Calculated properties

Q: What does PBEsol give for Ti₂SiGe in Pmmm, no. 47 ([001]–[010] shear strain: +1.12%)?
A: The theoretical bandgap is 0.00 eV.

Task: estimate the PBE result for YTiFe4 in F-43m (remark: doubtful).
Answer: electronic density of states near the Fermi level (within about 0.2 eV) 0.787 states/eV per atom, spin polarization P close to the Fermi level 14.31 % and largest on-site spin moment 1.864 μ_B

Q: What does PBE+U give for Cs₆Mn₂O₅ in P4₂/mnm, no. 136?
A: The E_form is -1.47 eV atom⁻¹.

Q: What does r2SCAN give for BaAgBi in P63/mmc (at 1.5 GPa)?
A: The theoretical bandgap is 0.00 eV.